Task: estimate the MS-PBEl result for V3C2N (space group Immm) (+1.5% biaxial strain in the (001) plane, other dimensions held).
Answer: calculated band gap E_g 0.0 eV